ScTiCu (space group P4/nmm, #129) was studied in HISS, where its density of states N(E) averaged over approximately EF ± 0.2 eV equals 0.899 states/eV per atom.
Co2ZnSn (space group Fm-3m) (+2.4% biaxial strain in the (110) plane, other dimensions held) was studied in rMGGAC (remark: doubtful: the run may have ended in a false, metastable or unconverged electronic or spin state), where its density of states N(E) averaged over approximately EF ± 0.2 eV equals 0.557 states/eV per atom, its average electron speed at the Fermi level equals 5.466 10⁵ m/s, its spin polarization ratio near the Fermi energy equals -23.51 % and its highest spin moment of any atom equals 0.908 μ_B.
Within HSE06 hybrid DFT, A15 Nb3Au (+1.5% biaxial strain in the (111) plane) is found to have a density of states N(E) averaged over approximately EF ± 0.2 eV of 1.235 states/eV per atom, an energy difference ΔE with respect to the unstrained lattice of 4.278 meV atom⁻¹ and a mean in-plane stress (negative in compression) of 2.983 GPa.
Ti4Ru3Al (space group P4/mmm, #123) was studied in r2SCAN meta-GGA, where its density of states N(E) averaged over approximately EF ± 0.2 eV equals 0.616 states/eV per atom.
VNbMo4 (space group P-3m1) was studied in rev-vdW-DF2 (remark: doubtful), where its density of states N(E) averaged over approximately EF ± 0.2 eV equals 0.530 states/eV per atom.
Within rev-vdW-DF2, Sc3AlN (space group P63/mmc, #194) is found to have a density of states N(E) averaged over approximately EF ± 0.2 eV of 0.874 states/eV per atom.
Within r²SCAN+rVV10, VAu7 (space group Fm-3m, #225) is found to have a density of states N(E) averaged over approximately EF ± 0.2 eV of 0.492 states/eV per atom, a spin polarization ratio near the Fermi energy of 27.57 % and a highest spin moment of any atom of 2.816 μ_B.
Bi2Se2Te (space group I4/mmm, #139) was studied in SG4, where its density of states N(E) averaged over approximately EF ± 0.2 eV equals 0.208 states/eV per atom.
Within EV93, Hf2ZrC2N (space group I4mm) is found to have a density of states N(E) averaged over approximately EF ± 0.2 eV of 0.202 states/eV per atom, a polarization-averaged intraband plasma energy of 5.546 eV, an intraband plasma frequency ωp (E ∥ ab) of 5.628 eV, a Drude ħω_p (c-axis component) of 5.379 eV, a ρ0λ averaged over transport directions of 13.68 10⁻¹⁶ Ω m² and a basal-plane resistivity scaling figure of merit (ρ0λ) of 13.30 10⁻¹⁶ Ω m².
In3BP4 (space group Amm2, #38) (on the lattice of Ga3BP4) was studied in GGA-PBEsol, where its density of states N(E) averaged over approximately EF ± 0.2 eV equals 0.045 states/eV per atom.
Within vdW-DF2, RuNiZnGa (space group F-43m) is found to have a density of states N(E) averaged over approximately EF ± 0.2 eV of 0.458 states/eV per atom, an average electron speed at the Fermi level of 4.754 10⁵ m/s, a polarization-averaged intraband plasma energy of 4.779 eV and a ρ0λ averaged over transport directions of 12.32 10⁻¹⁶ Ω m².
Within DFT-LDA, YGaSi2 (space group P4/mmm, #123) (on the lattice of YGaAl2) is found to have a density of states N(E) averaged over approximately EF ± 0.2 eV of 0.377 states/eV per atom.
Ba3MgO (space group Pm-3m, #221) (+2% biaxial strain in the (001) plane) was studied in SCAN, where its density of states N(E) averaged over approximately EF ± 0.2 eV equals 0.879 states/eV per atom, its energy difference ΔE with respect to the unstrained lattice equals 1.198 meV atom⁻¹ and its mean in-plane stress (negative in compression) equals 0.424 GPa.
Within optB88-vdW, MnSnS4 (space group P2/m, #10) is found to have a density of states N(E) averaged over approximately EF ± 0.2 eV of 0.148 states/eV per atom, a spin polarization ratio near the Fermi energy of -9.24 % and a highest spin moment of any atom of 2.875 μ_B.
Within GGA-PBEsol, ZrCo4Sn (space group F-43m, #216) is found to have a density of states N(E) averaged over approximately EF ± 0.2 eV of 1.401 states/eV per atom, a spin polarization ratio near the Fermi energy of -47.19 %, a polycrystalline shear modulus in the Voigt-Reuss-Hill approximation of 55.02 GPa, an E_Hill of 150.5 GPa, a C11 of 255.9 GPa and a C12 of 156.9 GPa.
BaGa3Al4 (space group P4/mmm, #123) was studied in DFT-LDA, where its density of states N(E) averaged over approximately EF ± 0.2 eV equals 0.225 states/eV per atom.